First-principles data

Br₂I₄PuTl₂ (C2/m) by r²SCAN+rVV10 → effective density of valence states at 300 K 8.1e+19 per cm³, distance to the next valence band of its spin 0.07 eV, distance to the valence top of the other spin 0.15 eV
YSc3 (P63/mmc) by r²SCAN → formation energy 0.02 eV/atom
Ba₂Bi₄CaPd₃ (P-4m2) by r²SCAN+rVV10 → states at the Fermi level per eV per atom of its element (Ba 5d) 0.27, states at the Fermi level per eV per atom of its element (Ca 3d) 0.33, states at the Fermi level per eV per atom of its element (Pd 4d) 0.38, states at the Fermi level per eV per atom of its element (Bi 6s) 0.026, states at the Fermi level per eV per atom of its element (Bi 6p) 0.54
Sc5CoCu4 (P4/mmm) by r²SCAN → plasma frequency 4.31 eV, rms Fermi velocity 4.48 ×10⁵ m/s, resistivity times mean free path 12.7 ×10⁻¹⁶ Ω m², lowest plasma frequency 2.44 eV, highest plasma frequency 4.99 eV, resistivity times mean free path along best axis 9.69 ×10⁻¹⁶ Ω m²
LiNaO₃Pu (P2₁/m) by r²SCAN → sizes of spin moments (with spin-orbit coupling, Pu) 3.29 μB, net spin moment (with spin-orbit coupling) 3.86 μB per formula unit
As₂K₂LiMn (Ibam) by r²SCAN+rVV10 → magnetisation 0.31 T, spin polarisation at Fermi level 100 %
CaCu₄La (Immm) by r²SCAN → wavelength (dip in reflectance) 530 nm, reflectance (dip in reflectance) 47 %
Mg₂O₄Pd (Imma) by r²SCAN → electron mass (along b) 0.67 m_e, electron mass (along a) 0.88 m_e, electron mass (along c) 1.1 m_e
CaPd₈Zn₄ (I4/mmm) by r²SCAN → mean Bader charge (Ca) 1.43 e, mean Bader charge (Pd) -0.37 e, mean Bader charge (Zn) 0.38 e
C₂H₁₀F₇N₂Ta (C2/c) by r²SCAN+rVV10 → nearest neighbours (N–H) 1.03 Å, nearest neighbours (H–C) 1.09 Å, nearest neighbours (H–F) 1.74 Å, nearest neighbours (Ta–F) 1.91 Å
CsF₈Rb₂U (I-4m2) by r²SCAN+U → distance to the next valence band of its spin 2.05 eV, distance to the valence top of the other spin 2.07 eV
H₂SSi (Pmmn) by r²SCAN+rVV10 → distance to the next valence band 0.20 eV
BiCrO₆Pa (P-31c) by r²SCAN shifted to the HSE06 gap → computed onset above band gap 0.10 eV, onset of direct absorption at 10 per μm 1.78 eV, direct absorption at 589 nm 0.81 per μm, efficiency of an ideal solar cell 0.5 μm thick by direct absorption 24.8 %
CuLa₄Ru (C2/c) by r²SCAN → volume 28.4 Å³/atom
AgCl₂F₄Pd (P-1) by r²SCAN → magnetisation 0.091 T, spin polarisation at Fermi level -84 %
Cd₂SiTe₄ (I-42m) by r²SCAN+rVV10 → electron density of states mass 0.85 m_e, effective density of conduction states at 300 K 2e+19 per cm³, distance to the next conduction band 0.55 eV, hole mass 0.72 m_e, hole density of states mass 1.2 m_e, effective density of valence states at 300 K 3.5e+19 per cm³
BaO₁₂P₂W₂ (P2₁/c) by r²SCAN → energy above hull 0.0 meV/atom, cohesive energy 6.01 eV/atom, density 5.46 g/cm³, formation energy with spin-orbit coupling -2.538 eV/atom
Sc4NiCu2Zn (R-3m) by r²SCAN → volume 17.0 Å³/atom
La5Ga3 (I4/mcm) by r²SCAN → plasma frequency 1.75 eV, rms Fermi velocity 2.00 ×10⁵ m/s, resistivity times mean free path 36.8 ×10⁻¹⁶ Ω m², lowest plasma frequency 1.15 eV, highest plasma frequency 1.99 eV, resistivity times mean free path along best axis 29.8 ×10⁻¹⁶ Ω m²
DyRuSi (Pnma) by r²SCAN → states at the Fermi level 0.75 per eV per atom
Ba4MgRe2O12 (R3m) by HSE06 → computed least direct gap 3.56 eV, computed band gap with spin-orbit coupling 3.36 eV, computed least direct gap with spin-orbit coupling 3.49 eV
AgPdSc₂ (P4/mmm) by r²SCAN → field gradient's asymmetry (Ag) 0.00
Al₆C₃N₂ (R-3m) by r²SCAN → bulk over shear modulus 1.48, longitudinal sound speed 10.5 km/s, transverse sound speed 6.29 km/s, mean sound speed 6.96 km/s, Debye temperature 926 K, minimum lattice thermal conductivity 2.6 W/(m K)
HoZn (Pm-3m) by r²SCAN → plasma frequency 4.45 eV, rms Fermi velocity 4.09 ×10⁵ m/s, resistivity times mean free path 11.4 ×10⁻¹⁶ Ω m²
GeRhRuTa (I-4m2) by r²SCAN → formation energy -0.48 eV/atom
C₁₀H₈MnN₆O₄S₂ (P-1) by HSE06 → computed band gap 2.02 eV
NiRhBi6 (C2/m) by r²SCAN+rVV10 → plasma frequency 2.59 eV, rms Fermi velocity 4.27 ×10⁵ m/s, resistivity times mean free path 33.0 ×10⁻¹⁶ Ω m², lowest plasma frequency 2.42 eV, highest plasma frequency 2.68 eV, resistivity times mean free path along best axis 30.8 ×10⁻¹⁶ Ω m²
AlGaTa₆ (R-3) by r²SCAN → states at Fermi level with spin-orbit coupling 1.03 per eV per atom
Br₂S₂V (C2/m) by r²SCAN+rVV10 → hole density of states mass 7.3 m_e, effective density of valence states at 300 K 5e+20 per cm³, distance to the next valence band of its spin 0.00 eV
β-nickelous oxalate by r²SCAN+U → mean Bader charge (Ni) 1.41 e, mean Bader charge (C) 1.78 e, mean Bader charge (O) -1.24 e
NbO₇Pr₃ (Cmcm) by r²SCAN → distance to the next valence band 0.03 eV
Hf₃Pt₅ (P4/mmm) by r²SCAN → plasma frequency 4.71 eV, rms Fermi velocity 6.24 ×10⁵ m/s, resistivity times mean free path 14.3 ×10⁻¹⁶ Ω m², lowest plasma frequency 3.78 eV, highest plasma frequency 5.11 eV, resistivity times mean free path along best axis 11.9 ×10⁻¹⁶ Ω m²